Simulation summary

[MACE-MPA-0 (machine-learned potential)] Sr3GeO (space group Imma): G_Hill = 28.29 GPa, VRH-averaged elastic modulus E = 70.86 GPa, Poisson's ratio (Voigt–Reuss–Hill average) = 0.252, longitudinal acoustic velocity (polycrystalline average) = 4.343 km s⁻¹, polycrystalline shear wave velocity = 2.501 km s⁻¹, θD^el = 279.8 K
[HSE06] NbOsBi (space group F-43m): elastic stiffness c44 = 59.17 GPa, Poisson's ratio (Voigt–Reuss–Hill average) = 0.344, longitudinal acoustic velocity (polycrystalline average) = 4.572 km s⁻¹, polycrystalline shear wave velocity = 2.228 km s⁻¹, θD^el = 271.8 K